First-principles data

DFT-r2SCAN gives HfTi2Nb in P21/m a density of states at the Fermi level with spin-orbit coupling of 1.08 per eV per atom and a SOC-corrected cohesive energy of 5.35 eV/atom.

DFT-r2SCAN gives TaMnB in P-62m a density of states at the Fermi level with spin-orbit coupling of 0.36 per eV per atom and a SOC-corrected cohesive energy of 6.22 eV/atom.

r2SCAN+U+rVV10 predicts that VTeF2 in P2/c has a density of states at the Fermi level with spin-orbit coupling of 0.17 per eV per atom.

DFT-r2SCAN predicts that Ba2Pd6AuGe in C2/m has a density of states at the Fermi level with spin-orbit coupling of 0.33 per eV per atom.

DFT-r2SCAN predicts that Ti3BiH in Pm-3m has a density of states at the Fermi level with spin-orbit coupling of 0.62 per eV per atom.

DFT-r2SCAN predicts that Hf3Pd2Al7 in R-3m has a density of states at the Fermi level with spin-orbit coupling of 0.26 per eV per atom.

DFT-r2SCAN gives Pd10Au11Sn3 in P4mm a density of states at the Fermi level with spin-orbit coupling of 0.22 per eV per atom.

DFT-r2SCAN gives SrIr6Si4 in P-6m2 a density of states at the Fermi level with spin-orbit coupling of 0.31 per eV per atom.

DFT-r2SCAN predicts that HgVS2 in Pmc21 has a density of states at the Fermi level with spin-orbit coupling of 0.18 per eV per atom.

DFT-r2SCAN gives CoInSn in Fddd a density of states at the Fermi level with spin-orbit coupling of 0.51 per eV per atom.

DFT-r2SCAN predicts that Ta4AlSiC2 in P-6m2 has a density of states at the Fermi level with spin-orbit coupling of 0.29 per eV per atom and a SOC-corrected cohesive energy of 7.26 eV/atom.

DFT-r2SCAN gives HfVCr4 in F-43m a density of states at the Fermi level with spin-orbit coupling of 0.58 per eV per atom and a SOC-corrected cohesive energy of 3.93 eV/atom.

DFT-r2SCAN predicts that Y5Ir2In4 in Pbam has a density of states at the Fermi level with spin-orbit coupling of 0.54 per eV per atom.

DFT-r2SCAN predicts that Ca2Pd2Sn in Fdd2 has a density of states at the Fermi level with spin-orbit coupling of 0.21 per eV per atom.

DFT-r2SCAN predicts that Sr2MgSn6 in P-3m1 has a density of states at the Fermi level with spin-orbit coupling of 0.41 per eV per atom.

DFT-r2SCAN predicts that SnNbSe2 in R-3m has a density of states at the Fermi level with spin-orbit coupling of 0.39 per eV per atom.

DFT-r2SCAN predicts that Y2HfRh5B2 in P4/mbm has a density of states at the Fermi level with spin-orbit coupling of 0.23 per eV per atom and a SOC-corrected cohesive energy of 6.17 eV/atom.

DFT-r2SCAN gives Ba2PtAg in P21/m a density of states at the Fermi level with spin-orbit coupling of 0.57 per eV per atom.

DFT-r2SCAN gives La3Bi3O11 in Pn-3 a density of states at the Fermi level with spin-orbit coupling of 0.23 per eV per atom.

DFT-r2SCAN gives Li2SrCu2Sb2 in R-3m a density of states at the Fermi level with spin-orbit coupling of 0.11 per eV per atom.

DFT-r2SCAN predicts that IrV2Te6 in C2/m has a density of states at the Fermi level with spin-orbit coupling of 0.22 per eV per atom.

DFT-r2SCAN gives HfMoAl6 in P4/mmm a density of states at the Fermi level with spin-orbit coupling of 0.29 per eV per atom.

DFT-r2SCAN gives YAu2ZnAl2 in P-3m1 a density of states at the Fermi level with spin-orbit coupling of 0.42 per eV per atom.

DFT-r2SCAN gives Ni2Rh3Pt8 in P-1 a density of states at the Fermi level with spin-orbit coupling of 1.20 per eV per atom and a SOC-corrected cohesive energy of 5.13 eV/atom.